At the r²SCAN+rVV10 level, copper dissolved at low concentration in merenskyite (PdTe2) (remark: it replaces Pd) shows a heat of solution at saturation of 0.13 eV and a change of volume of -5.2 Å³ per solute atom.
At the DFT (r2SCAN) level, iron dissolved at low concentration in SrAl4 (I4/mmm) (remark: it replaces Al) shows a heat of solution at saturation of 0.63 eV, a change of volume of -9.6 Å³ per solute atom and a solute moment of 2.6 μB.